First-principles data

We ran PBEsol on Ga1 Ge1 K1 [P63/mmc] (on the lattice of KGaSi) (remark: doubtful: the gap is so narrow that the bands may be crossed or inverted) and found that its calculated minimum vertical band gap is 0.442 eV.
When Ti4ZnInN2 [P-6m2] is calculated with LDA, the volume is 13 A^3/atom.